1. hexagonal Si1 Ti2 Zn3 [P63/mmc, hexagonal]: DFT-r2SCAN largest atomic moment 0.78 μB, magnetisation 0.00 T, size of the spin polarisation at Fermi level 0.00 %, lead of parallel spins over the best other order -7 meV per magnetic atom
2. tetragonal Ca1 Cd4 O5 [I4/m, tetragonal]: DFT-r2SCAN shear modulus 58 GPa, Young's modulus 154 GPa